Simulation summary

B2GP-PLYP-D3(BJ)//ωB97X-D3(BJ) run on the gas-phase dissociative electron attachment e⁻ + HNSi → SiN + H⁻, parent molecule: iminosilylene (remark: not checked against measurements) finished: thermochemical threshold energy at 0 K = 5.03 eV
PBE0-D3(BJ)//ωB97X-D3(BJ) run on gas-phase ion-pair formation e⁻ + nBuOH → nPr⁺ (rearranged) + CH2OH⁻ + e⁻, parent molecule: 1-butanol (remark: not checked against measurements) finished: thermochemical threshold energy at 0 K = 11.08 eV
ωB97M-V//ωB97X-D3(BJ) run on gas-phase dissociative electron attachment e⁻ + Ru(acac)3 → Ru(acac)2 + acac⁻, acac: acetylacetonato (remark: not checked against measurements) finished: thermochemical threshold energy at 0 K = 0.48 eV
r2SCAN-D4//ωB97X-D3(BJ) run on EI fragmentation GeH2(GeH3) + e⁻ → [GeH3]⁺ + GeH2 + 2e⁻ (gas phase) (remark: not checked against measurements) finished: thermochemical threshold energy at 0 K = 10.22 eV